DFT-PBEsol predicts that the (111) L12 Mn3Sb surface (4.3 Å thick) has an E_surf of 1.71 J m⁻².

DFT-HSE06 gives the (001) surface of BaMoO4 (P21/m) (14.9 Å film) an E_surf of 0.25 J m⁻².

optB88-vdW gives the (100) monoclinic ZrVSe4 surface (P2_1) (11.1 Å thick) (remark: doubtful: it includes the strain energy of another functional's geometry) an E_surf of 0.05 J m⁻².

DFT-PBEsol gives the (110) zircon-type holmium orthovanadate surface (7.5 Å thick) an E_surf of 0.62 J m⁻².

PET-OMat-S (machine-learned potential) predicts that the (110) surface of LiTiFePt (F-43m) (6.2 Å film) has an E_surf of 1.60 J m⁻².

DFT-r2SCAN predicts that the (11-20) trigonal Au3Ag3In2 surface (P3m1) (5.9 Å thick) (remark: doubtful: it includes the strain energy of another functional's geometry) has an E_surf of 0.65 J m⁻².

HSEsol gives the (11-20) surface of HfTiN (P3m1) (15.5 Å film) (remark: doubtful: it includes the strain energy of another functional's geometry) an E_surf of 2.49 J m⁻².

DFT-PBEsol gives the (11-20) rhombohedral CdInPS surface (R3m) (6.2 Å thick) an E_surf of 0.60 J m⁻².

optB86b-vdW predicts that the (001) surface of CaTiF6 (Fm-3m) (16.5 Å film) (remark: doubtful: it includes the strain energy of another functional's geometry) has an E_surf of 0.36 J m⁻².

HSE12 predicts that the (110) cubic LiZrPtGa surface (F-43m) (4.4 Å thick) (remark: doubtful: it includes the strain energy of another functional's geometry) has an E_surf of 1.73 J m⁻².

DFT-PBEsol predicts that the (100) orthorhombic BaGa2Si2 surface (Cmcm) (6.4 Å thick) has an E_surf of 0.82 J m⁻².

HSE12s predicts that the (101) surface of NiAlNO (P4/nmm) (6.3 Å film) (remark: doubtful: it includes the strain energy of another functional's geometry) has an E_surf of 1.05 J m⁻².